Simulation summary

* methylated amorphous SiO₂ as a model for SiOCH, with 2.8 Si–CH₃ nm⁻² and 1.4 OH nm⁻², reaction O-H* + Ru(EtCp)2 → O-Ru(EtCp)* + EtCpH (Ru(EtCp)2 = bis(ethylcyclopentadienyl)ruthenium) at a full inhibitor layer of HCOOH (bound by HCOOH + OH* → CHO2* + H2O; 1.4 per nm²), less one molecule per cell,, 1.45 nm² cell, gas at 10 Pa: transition-state theory on ωB97M-V//r2SCAN+rVV10 (remark: not checked against measurements; one patch of a glass that a learned potential made; the slab may have a lower form; with estimated vibrations) base-10 logarithm of the per-site net rate in s⁻¹ at 150 °C, assuming no competing reactions -25.8, base-10 logarithm of the per-site net rate in s⁻¹ at 250 °C, assuming no competing reactions -20.9, base-10 logarithm of the per-site net rate in s⁻¹ at 350 °C, assuming no competing reactions -17.6
* a-Al₂O₃ with a surface OH coverage of 7.2 per nm², reaction [C2H3O2]* + Mo(CO)6 → [C2H3O2]Mo(CO)5* + CO at a full inhibitor layer of acetic acid (bound by AcOH + OH* → C2H3O2* + H2O; 5.4 per nm²), less one molecule per cell,, 1.11 nm² cell, gas at 10 Pa: transition-state theory on HSE06-D3(BJ)//r2SCAN+rVV10 (remark: not checked against measurements; one patch of a glass that a learned potential made; the reference layer relaxed to a lower form; the slab has a lower form; with estimated vibrations) base-10 logarithm of the per-site net rate in s⁻¹ at 150 °C, assuming no competing reactions -7.9, base-10 logarithm of the per-site net rate in s⁻¹ at 250 °C, assuming no competing reactions -6.5, base-10 logarithm of the per-site net rate in s⁻¹ at 350 °C, assuming no competing reactions -5.5
* amorphous Si₃N₄ surface with 4.3 NH₂ nm⁻² and 4.3 NH nm⁻², reaction Mo(CO)6 → Mo(CO)5* + CO at a full inhibitor layer of benzenethiol (bound by PhSH + NH2* → C6H5S* + NH3; 3.4 per nm²), less one molecule per cell,, 1.16 nm² cell, gas at 10 Pa: transition-state theory on rev-vdW-DF2//r2SCAN+rVV10 (remark: not checked against measurements; an unconfirmed saddle; its edge-sharing tetrahedra may be unusually reactive; one patch of a glass that a learned potential made; the slab has a lower form; with estimated vibrations) base-10 logarithm of the per-site net rate in s⁻¹ at 150 °C, assuming no competing reactions -13.8, base-10 logarithm of the per-site net rate in s⁻¹ at 250 °C, assuming no competing reactions -11.3, base-10 logarithm of the per-site net rate in s⁻¹ at 350 °C, assuming no competing reactions -9.6
* a-HfO₂ with a surface OH coverage of 6.7 per nm², reaction O-H* + Hf(OtBu)4 → O-Hf(OtBu)3* + tBuOH (Hf(OtBu)4 = tetrakis(tert-butoxo)hafnium) at a full inhibitor layer of trimethoxy(propyl)silane (bound by Si(nPr)(OMe)3 + H* → SiC5H13O2* + CH4O; 2.5 per nm²), less one molecule per cell,, 1.19 nm² cell, gas at 10 Pa: transition-state theory on HSE06-D3(BJ)//r2SCAN+rVV10 (remark: not checked against measurements; crowded by its periodic images; from a constrained structure, not a true saddle; one patch of a glass that a learned potential made; the top may be a constrained point on the way into the layer; with estimated vibrations) base-10 logarithm of the per-site net rate in s⁻¹ at 150 °C, assuming no competing reactions -9.8, base-10 logarithm of the per-site net rate in s⁻¹ at 250 °C, assuming no competing reactions -9.5, base-10 logarithm of the per-site net rate in s⁻¹ at 350 °C, assuming no competing reactions -9.3
* W (110), bare, reaction [C5H14NSi]* + Hf(OiPr)4 → OiPr* + [C5H14NSi]Hf(OiPr)3* (Hf(OiPr)4 = tetraisopropoxohafnium) at a full inhibitor layer of (dimethylamino)trimethylsilane (bound by SiMe3(NMe2) → SiC5H14N* + ½ H2; 2.0 per nm²), 1.48 nm² cell, gas at 10 Pa: transition-state theory on optB88-vdW//r2SCAN+rVV10 (remark: not checked against measurements; the product can fall back, so it assumes a further step that takes 1 s; with estimated vibrations) base-10 logarithm of the per-site net rate in s⁻¹ at 150 °C, assuming no competing reactions -21.0, base-10 logarithm of the per-site net rate in s⁻¹ at 250 °C, assuming no competing reactions -18.3, base-10 logarithm of the per-site net rate in s⁻¹ at 350 °C, assuming no competing reactions -18.1
* bare TiN(100) slab, reaction [C4H10O3Si]H* + MoO2Cl2 → [C4H10O3Si]MoOCl2(OH)* at a full inhibitor layer of butyltrihydroxysilane (bound by Si(nBu)(OH)3 → SiC4H11O3* + ½ H2; 5.6 per nm²), 1.78 nm² cell, gas at 10 Pa: transition-state theory on rev-vdW-DF2//r2SCAN+rVV10 (remark: not checked against measurements; a higher saddle may lie on the way; the product can fall back, so it assumes a further step that takes 1 s; with estimated vibrations) base-10 logarithm of the per-site net rate in s⁻¹ at 250 °C, assuming no competing reactions -37.9, base-10 logarithm of the per-site net rate in s⁻¹ at 400 °C, assuming no competing reactions -32.8, base-10 logarithm of the per-site net rate in s⁻¹ at 550 °C, assuming no competing reactions -29.6
* Mo (110), bare, reaction MoO2Cl2 → MoO2Cl* + Cl* at a full inhibitor layer of pivalic acid (bound by tBuCOOH → C5H9O* + O* + ½ H2; 2.6 per nm²), less one molecule per cell,, 1.54 nm² cell, gas at 10 Pa: transition-state theory on rev-vdW-DF2//r2SCAN+rVV10 (remark: not checked against measurements; an upper limit; with estimated vibrations) base-10 logarithm of the per-site net rate in s⁻¹ at 250 °C, assuming no competing reactions 4.2, base-10 logarithm of the per-site net rate in s⁻¹ at 400 °C, assuming no competing reactions 4.2, base-10 logarithm of the per-site net rate in s⁻¹ at 550 °C, assuming no competing reactions 4.1
* a-Ta₂O₅ with a surface OH coverage of 4.7 per nm², reaction O-H* + HfCl4 → O-HfCl3* + HCl, 1.27 nm² cell, gas at 10 Pa: transition-state theory on HSE06-D3(BJ)//r2SCAN+rVV10 (remark: r2SCAN+rVV10 missed its lab check on sticking probabilities; a lower path may exist; one patch of a glass that a learned potential made; other bonds change too; the slab has a lower form; with estimated vibrations) base-10 logarithm of the per-site net rate in s⁻¹ at 150 °C, assuming no competing reactions 4.1, base-10 logarithm of the per-site net rate in s⁻¹ at 250 °C, assuming no competing reactions 4.1, base-10 logarithm of the per-site net rate in s⁻¹ at 350 °C, assuming no competing reactions 4.1, base-10 logarithm of the per-site net rate in s⁻¹ at 450 °C, assuming no competing reactions 4.0
* Ru (0001), bare, reaction HfCp(NMe2)3 → Hf(C5H5)(NMe2)2* + NMe2* (HfCp(NMe2)3 = (cyclopentadienyl)tris(dimethylamido)hafnium) at a full inhibitor layer of hexanethiol (bound by HexSH → C6H13S* + ½ H2; 5.7 per nm²), less one molecule per cell,, 1.57 nm² cell, gas at 10 Pa: transition-state theory on r2SCAN+rVV10 (remark: not checked against measurements; a structure isn't fully relaxed; from a constrained structure, not a true saddle; the final products' energy is unknown; the inhibitors move aside, over an unknown barrier; with estimated vibrations) base-10 logarithm of the per-site net rate in s⁻¹ at 150 °C, assuming no competing reactions -60.8, base-10 logarithm of the per-site net rate in s⁻¹ at 250 °C, assuming no competing reactions -50.5, base-10 logarithm of the per-site net rate in s⁻¹ at 350 °C, assuming no competing reactions -43.5
* bare Cu(111), reaction RuO4 → RuO3* + O* at a full inhibitor layer of HCOOH (bound by HCOOH → CHO2* + ½ H2; 6.7 per nm²), less one molecule per cell,, 1.48 nm² cell, gas at 10 Pa: transition-state theory on rev-vdW-DF2//r2SCAN+rVV10 (remark: not checked against measurements; from a constrained structure, not a true saddle; its electronic state is in doubt; the inhibitors move aside, over an unknown barrier; the product can fall back, so it assumes a further step that takes 1 s; with estimated vibrations) base-10 logarithm of the per-site net rate in s⁻¹ at 150 °C, assuming no competing reactions 0.2, base-10 logarithm of the per-site net rate in s⁻¹ at 250 °C, assuming no competing reactions 0.3, base-10 logarithm of the per-site net rate in s⁻¹ at 350 °C, assuming no competing reactions 0.4
* hydroxylated m-ZrO₂(-111) surface (4.5 bridging OH/nm²), reaction O-H* + MoO2Cl2 → O-MoO2Cl* + HCl at a full inhibitor layer of butylphosphonic acid (bound by BuPO3H2 + OH* → PC4H10O3* + H2O; 4.5 per nm²), less one molecule per cell,, 1.33 nm² cell, gas at 10 Pa: transition-state theory on HSE06-D3(BJ)//r2SCAN+rVV10 (remark: not checked against measurements; from a constrained structure, not a true saddle; the reference layer relaxed to a lower form; with estimated vibrations) base-10 logarithm of the per-site net rate in s⁻¹ at 250 °C, assuming no competing reactions -4.1, base-10 logarithm of the per-site net rate in s⁻¹ at 400 °C, assuming no competing reactions -3.5, base-10 logarithm of the per-site net rate in s⁻¹ at 550 °C, assuming no competing reactions -3.1